DFT results

## one In atom on free-standing pristine monolayer GaS
rev-vdW-DF2 on r2SCAN+rVV10 geometries results
remark: the same calculation in r2SCAN+rVV10 missed its lab check
E_bind at the most favourable binding site, free-atom reference, positive when bound: 0.93 eV
ΔETS for atom permeation, referenced to the gas-phase atom: 2.37 eV

## gas-phase conversion of SiH₃N(CH₃)₂ to SiH₂ClN(CH₃)₂ via protonolysis by HCl with release of H₂
r2SCAN-D4//ωB97X-D3(BJ) results
remark: the same calculation in ωB97M-V missed its lab check on activation energies
enthalpic barrier at 298 K from infinitely separated reactants along the singlet reaction path: 90.2 kJ/mol

## gaseous ReH2⁺, quintet, cation of: rhenium dihydride
ωB97X-D3(BJ) results
Hirshfeld charge on Re: 0.95 e
partial charge per H atom (Hirshfeld): 0.03 e
Hirshfeld spin population on the Re atom: 3.98
per-atom H Hirshfeld spin population: 0.01

## gaseous SbBr2, name: antimony dibromide
ωB97M-V//ωB97X-D3(BJ) results
remark: a ground state's spin is unsure
Sb 5p AO contribution to the excess-electron MO (optimized anion): 80 %
Br 4p AO contribution to the excess-electron MO (optimized anion): 19 %
root-mean-square radius of the excess electron's orbital at the optimized anion geometry: 2.0 angstrom

## amorphous InGaZnO4 of low density (4.75 g/cm³), Ga atom (bonded to 4 O; 3.20 Å from the defect) at an O vacancy (charge +2; the missing O was bonded to 1 In, 1 Ga and 1 Zn; nearest metals Zn at 1.9 Å, In at 2.2 Å, Ga at 2.5 Å, Ga at 3.2 Å and Ga at 3.3 Å)
r2SCAN results
remark: not checked against measurements; a learned potential made the glass; without the cell's charged background, about 0.2 eV higher per unit of positive charge; with the core hole its sign may differ
initial-state Ga 1s core-level binding energy shift relative to the Ga average in the defect-free film: 0.59 eV
ΔEB(Ga 1s, initial state) with respect to the same site in the defect-free cell: 0.69 eV

## polar orthorhombic HfO₂ (space group Pca2_1) with 3.12% of the cations replaced by La and 3.12% by Ta, at zero stress, single quasirandom Hf₃₀LaTaO₆₄ supercell without domain walls, tensor axes: 1 long axis, 3 along P (P = 0 in fluorite)
PBEsol results
remark: not checked against measurements
elastic modulus C44: 89 GPa
elastic modulus C55: 88 GPa
elastic modulus C66: 128 GPa

## one O₂ molecule on freestanding O-doped porous monolayer h-BN (one N and the three adjacent atoms removed, O substituting for the 6 rim atoms), physically adsorbed
rev-vdW-DF2 on r2SCAN+rVV10 geometries results
magnetic moment from the integrated net spin density: 2 μ_B

## the reaction Al(CH3CH(CH2)CH3)2* + Ti(N(CH3)2)2Cl2* → Al(CH3CH(CH2)CH3)2Cl* + Ti(N(CH3)2)2Cl* on Al-terminated γ-TiAl(110)
harmonic transition-state theory on RPBE//rev-vdW-DF2 results
log10 of the forward rate constant in site⁻¹ s⁻¹ at 200 °C and unit coverages: 6.4
log10 of the forward rate constant in site⁻¹ s⁻¹ at 300 °C and unit coverages: 7.6
log10 of the forward rate constant in site⁻¹ s⁻¹ at 400 °C and unit coverages: 8.5
lg(k_rev/s⁻¹) at 300 °C, site-normalised, unit coverages: 5.5

## amorphous In-Ga-Zn-O (In:Ga:Zn = 3:1:2), Ga atom (bonded to 4 O; 3.89 Å from the defect) (the lower in shift of 2 such) at an O vacancy holding two H (charge 0; as two H on metals; the missing O was bonded to 4 In; nearest metals In at 1.9 Å, In at 2.2 Å, In at 2.4 Å, In at 2.4 Å and Ga at 3.4 Å)
r2SCAN results
remark: not checked against measurements; a learned potential made the glass; with the core hole its sign may differ
initial-state Ga 1s core-level binding energy shift relative to the Ga average in the defect-free film: -0.28 eV
ΔEB(Ga 1s, initial state) with respect to the same site in the defect-free cell: -0.36 eV

## bare TiN (100) substrate, O atom (bonded to Ti of the surface) of reacted N2O (split into N2 (on Ti) and O (on Ti)), adsorbed at an areal density of 0.86/nm²
PBEsol ΔSCF on r2SCAN+rVV10 geometries results
remark: not checked against measurements; other products may be lower
O 1s binding energy shift relative to O bonded to N in gas-phase N₂O (work function of the adsorbate-free surface added): -9.83 eV

## a Ge dangling bond (backed by two Ge and one O) near the interface of GeO2 on Ge(001), 0.9 Å into the Ge from interface 1, total charge 0, reaction: Ge• + H2O → Ge-OH + H
r2SCAN results
remark: one path at one site in one model; the released atom ends up bonded, not free; an end point may not be fully relaxed; the path dips below its start; not checked against measurements
energy of the reaction-path starting point relative to the neutral dangling bond and H₂O at infinite separation: 0.01 eV

## a-Si₃N₄, one Ar atom, in one cell's bottleneck window, ringed by 6 silicon and 6 nitrogen atoms, centered 1.3 Å from the nearest atom of the unperturbed matrix, closest approach 2.24 Å between argon and silicon
r2SCAN on r2SCAN+rVV10 geometries results
remark: not checked against measurements; a learned potential made the glass; bonds of the glass change; a lower path may be missing
bottleneck energy of the easiest permeation path through the glass, relative to the permeant in vacuum: 8.66 eV
energy barrier for diffusion along the easiest path through the glass (highest point minus lowest-energy site): 5.96 eV

## scission of CH₂OH* into HCHO* and H* on the (011) face of IrSi terminated by Si (axes b < a < c)
harmonic transition-state theory on optB88-vdW//rev-vdW-DF2 results
remark: the same calculation in rev-vdW-DF2 missed its lab check on barriers
log10 k_fwd (s⁻¹) at 200 °C: 8.8
log10 k_fwd (s⁻¹) at 300 °C: 9.5
log10 k_fwd (s⁻¹) at 400 °C: 9.9
lg(k_rev/s⁻¹) at 300 °C, site-normalised, unit coverages: 3.0

## amorphous Al₂O₃ with 7.2 OH/nm², reaction [C5H7O2]* + Mo(MeCp)(CO)2(NO) → [C5H7O2]Mo(MeCp)(CO)(NO)* + CO (Mo(MeCp)(CO)2(NO) = dicarbonyl(methylcyclopentadienyl)(nitrosyl)molybdenum) at a full inhibitor layer of acetylacetone (enol) (bound by Hacac + OH* → C5H7O2* + H2O; 3.6 per nm²), less one molecule per cell,, surface cell area 1.11 nm²
rev-vdW-DF2//r2SCAN+rVV10 results
remark: not checked against measurements; one patch of a glass that a learned potential made; the slab has a lower form
final-state energy with products adsorbed, relative to reactants at infinite separation: 1.65 eV
reaction energy between isolated reactants and isolated products: 1.59 eV

## bare Co(0001), tetrakis(dimethylamido)hafnium adsorbed on a full inhibitor layer of acetylacetone (enol) (bound by Hacac → C5H7O2* + ½ H2; 2.7 per nm²), 1.47 nm² cell
r2SCAN+rVV10 results
nearest-neighbour distance from the molecule's Hf to inhibitor H: 3.13 angstrom
precursor Hf height above the top non-hydrogen atom of the undisturbed layer: 3.7 angstrom
sum of the Bader net atomic charges over the adsorbed molecule: 0.02 e

## baddeleyite (O₂Zr), sulfur on the oxygen site, most stable geometry for each charge state
DD-r2SCAN results
remark: not checked against measurements
V_rel (q = 0): 1.1 Å³
slope of the defect formation energy versus biaxial strain in the (001) plane (tensile positive) for charge state 0: -284 meV/%
strain derivative of the defect formation energy under uniaxial tension along [100], charge state 0: 13 meV/%

## CoSi (cobalt silicide) (space group #198), niobium on the silicon site
RPBE + defect scattering theory results
remark: not checked against measurements; only the initial slope, as a whole at.% may add far less; may not be converged with the cell's size
residual resistivity per atomic percent in the dilute limit: 81.7 μΩ cm per at.%

## methylated amorphous SiO₂ with 2.8 × 10¹⁴ Si-CH₃/cm² and 1.4 × 10¹⁴ OH/cm² (SiOCH model), reaction O-H* + Al(iBu)3 → O-Al(iBu)2* + isobutane (Al(iBu)3 = triisobutylaluminium), 10 Pa gas pressure, 1.45 nm² cell
transition-state theory on ωB97M-V//r2SCAN+rVV10 results
remark: not checked against measurements; one patch of a glass that a learned potential made; the slab may have a lower form
−kB d ln k_des/d(1/T) of the gaseous product at 250 °C: 0.33 eV
log10 of the desorption rate constant of the gaseous product in s⁻¹ at 250 °C: 12.3

## pristine Ru(0001), reaction Ru(dmpd)2 → C14H21Ru* + H* (by C-H scission; Ru(dmpd)2 = bis(2,4-dimethylpentadienyl)ruthenium) at a full inhibitor layer of aniline (bound by aniline → C6H6N* + ½ H2; 1.9 per nm²), less one molecule per cell,, 10 Pa gas pressure, 1.57 nm² cell
transition-state theory on rev-vdW-DF2//r2SCAN+rVV10 results
remark: not checked against measurements; with estimated vibrations
log10 of the net rate per site in s⁻¹ at 150 °C, ignoring competing reactions: 4.2
log10 of the net rate per site in s⁻¹ at 250 °C, ignoring competing reactions: 4.1
log10 of the net rate per site in s⁻¹ at 350 °C, ignoring competing reactions: 4.1

## NiSi (space group Pnma), MnP-type structure, axes b < a < c, in tension along [100], other stresses relaxed
r2SCAN results
remark: past the peak, where the crystal may have given way
volumetric strain at a tensile strain of 4.4%: 0.8 %

## amorphous Ga₂O₃, O atom (neighbours Ga at 1.86 Å (which has 4 O), Ga at 1.89 Å (4 O), Ga at 1.93 Å (4 O); 1.45 Å from the defect) at an O vacancy (charge +1; the missing O was bonded to 3 Ga; nearest metals Ga at 1.7 Å, Ga at 1.8 Å, Ga at 2.1 Å, Ga at 3.1 Å and Ga at 3.1 Å)
LAK on r2SCAN geometries results
remark: a learned potential made the glass; this form is never the stable one in HSE06
spin-up minus spin-down s-electron count in the atomic PAW sphere: 0.016 electrons
on-site p spin magnetisation within the PAW radius: 0.069 electrons

## bare Si0.5Ge0.5(100), with buckled dimers (p(2×2)), surface Ge atom (bonded to 3 Si, and to C of the adsorbate; 0.5 Å below the adsorbate-free surface's top heavy atom) beside intact adsorbed hexafluoroacetylacetone (enol), coverage 0.82 per nm²
HSE06 ΔSCF on r2SCAN+rVV10 geometries results
remark: its lab check passed, but had no case like this; one random arrangement of the alloy; a 3p hole stands in for the 3d one
EB(Ge 3d5/2) (adsorbate-free surface E_vac = 0, calibrated to one experimental line): 34.24 eV
Ge 3d5/2 binding energy shift relative to the substrate peak: 0.30 eV

## Pt₂Al₃ intermetallic (space group #164), antisite mixing between the sublattices, chemical long-range order 0.75 on a scale from 0 for random to 1 for ordered
r2SCAN on PBEsol geometries results
electronic density of states at the Fermi energy, N(EF): 0.22 states/(eV atom)
per-atom energy increase over the pristine crystal: 0.212 eV per atom

## atomic O on the Al/Ni-terminated NiAl(110) surface, 1.4 O atoms/nm², most stable site
rev-vdW-DF2 results
lowest of the three O normal-mode frequencies in a rigid host: 295 cm^-1
vibrational wavenumber of O in the frozen host (intermediate mode of three): 447 cm^-1
largest of the three oxygen vibration frequencies in the rigid-lattice approximation: 507 cm^-1

## zircon (O₄SiZr), lanthanum on the silicon site, under the most favourable growth conditions for the dopant, Δμ_La = -8.22 eV and Δμ_Si = -7.11 eV relative to the elemental phases
r2SCAN with HSE06 band edges results
remark: not converged with the cell's size; not checked against measurements
E_f(q = +2, EF = E_VBM): 4.10 eV
E_f(q = +1, EF = E_VBM): 4.82 eV
E_f(q = -1, EF = E_VBM): 8.73 eV
formation energy with the Fermi level at midgap: 5.50 eV

## amorphous In-Zn oxide (In:Zn = 1:2), Zn atom (bonded to 4 O; 2.50 Å from the defect) at interstitial H (charge +1; as a hydroxyl; nearest metals Zn at 2.5 Å, Zn at 2.5 Å, In at 2.7 Å, In at 2.9 Å and Zn at 3.1 Å)
LAK on r2SCAN geometries results
remark: such values missed their lab check; a learned potential made the glass; includes a lasting rearrangement of the glass
⁶⁷Zn quadrupole coupling C_Q (eQV_zz/h): -28.5 MHz

## cleavage of hydrogen from surface-bound CH₂CH, with C₂H₂ and H both staying adsorbed, on Mo₅Si₃(110) terminated by silicon
harmonic transition-state theory on r2SCAN+rVV10//rev-vdW-DF2 results
remark: the same calculation in rev-vdW-DF2 missed its lab check on barriers; the barrier may be too low, as DFT didn't follow the whole path
log10 k_fwd (s⁻¹) at 200 °C: 6.6
log10 k_fwd (s⁻¹) at 300 °C: 7.7
log10 k_fwd (s⁻¹) at 400 °C: 8.4
lg(k_rev/s⁻¹) at 300 °C, site-normalised, unit coverages: 2.9

## 4H-CSi (space group #186), tantalum at an interstitial site, 4H polytype, charge 0, spin 1/2, about C3v symmetry, nucleus: Si with 4 C at 1.87 to 1.89 Å, 3.68 Å from the atom with the most spin, mean of 3 alike
DD-PBE0 on HSE06 geometries results
integrated spin magnetization in the atom's Voronoi volume: 0.005 electrons

## ordered In₀.₇₅Al₀.₂₅As (space group #215), zirconium on the aluminum site, ordered alloy, under the most favorable growth conditions for the defect, Δμ_Zr = -2 eV and Δμ_Al = -0.49 eV relative to the elemental phases
r2SCAN+rVV10 with HSE06 band edges results
remark: not checked against measurements
E_f(q = +1, EF = E_VBM): 0.97 eV
formation energy with the Fermi level at midgap: 1.49 eV

## reaction MoO2(acac)2* + O* → MoO2(acac)* + CH3C(O)2CHC(CH3)O* on Mo(111), acac: acetylacetonate
harmonic transition-state theory on rev-vdW-DF2 results
remark: this method missed its lab check on barriers; the saddle is only one stage's, and another may be higher; the barrier may be too low, as DFT didn't follow the whole path; DFT didn't follow the whole path
log10 of the forward rate constant in site⁻¹ s⁻¹ at 200 °C and unit coverages: -1.3
log10 of the forward rate constant in site⁻¹ s⁻¹ at 300 °C and unit coverages: 1.1
log10 of the forward rate constant in site⁻¹ s⁻¹ at 400 °C and unit coverages: 2.8
lg(k_rev/s⁻¹) at 300 °C, site-normalised, unit coverages: -2.7

## pristine Cu(111), RuO4 adsorbed on a full inhibitor layer of acetylacetone (enol) (bound by Hacac → C5H7O2* + ½ H2; 2.7 per nm²), surface cell area 1.48 nm²
rev-vdW-DF2//r2SCAN+rVV10 results
remark: not checked against measurements; the inhibitors move aside, over an unknown barrier
molecular ΔE_ads (negative for binding): -2.95 eV

## unsupported (001) nanosheet comprising 7 cationic layers of t-HfO₂ (P42/nmc), indices in the a, b, c = 3.6, 3.6, 5.2 Å setting, adsorbate-free
HSE06 on r2SCAN+rVV10 geometries results
remark: not checked against measurements
surface energy γ (mean of both faces): 1.33 J m-2
energy measured from that of the bulk P21/c monoclinic structure: 456.6 meV per cation
polymorph energy of the bulk from which the slab was cut, measured from the monoclinic (P21/c) bulk: 154.7 meV per cation
absolute difference in E_vac between the top and bottom surfaces: 0.01 eV